First-principles data

LAK run on Ba2ZrTiO6 (P4/mmm) (remark: doubtful: it includes the strain energy of another functional's geometry) finished: ΔH_f = -3.53 eV atom⁻¹
r²SCAN run on zirconium hafnium sulfide (Zr2HfS6) (P-3m1) finished: ΔH_f = -1.50 eV atom⁻¹